First-principles data

| formula | system | method | remark | result |
|---|---|---|---|---|
| hydrogen interstitial near the interface between orthorhombic Hf₀.₅Zr₀.₅O₂(100) and amorphous Al₂O₃ | depth 0.2 Å in o-Hf₀.₅Zr₀.₅O₂ (from interface 2), 1 O neighbours at q = +1, 1 Al neighbours at q = -1 | HSE | one site in one model; a metastable level; the H stays a proton, with its electrons on the stack's own atoms; its depth differs with its charge; this method missed its lab check | defect charge transition energy (0/-1) above the valence band edge of orthorhombic Hf₀.₅Zr₀.₅O₂ 2.50 eV; (0/-1) CTL below the CBM of orthorhombic Hf₀.₅Zr₀.₅O₂ 3.06 eV; 0/-1 trap level above the valence band edge of amorphous Al₂O₃ 2.02 eV; conduction band minimum of amorphous Al₂O₃ minus the (0/-1) charge transition level 3.42 eV |
| complex of one oxygen vacancy and 2 hydrogen atoms near the interface of orthorhombic-phase Hf₀.₅Zr₀.₅O₂(100) on amorphous SiO₂ | z = 1.9 Å into amorphous SiO₂, with z = 0 at interface 1 | TASK | one site in one model; a metastable level in HSE06; the passivant doesn't stay bonded at the defect; the same calculation in HSE06 missed its lab check | defect charge transition energy (+2/+1) above the valence band edge of orthorhombic Hf₀.₅Zr₀.₅O₂ 5.04 eV; defect charge transition energy (+1/0) above the valence band edge of orthorhombic Hf₀.₅Zr₀.₅O₂ 0.66 eV; defect charge transition energy (0/-1) above the valence band edge of orthorhombic Hf₀.₅Zr₀.₅O₂ 5.00 eV; defect charge transition energy (-1/-2) above the valence band edge of orthorhombic Hf₀.₅Zr₀.₅O₂ 3.65 eV |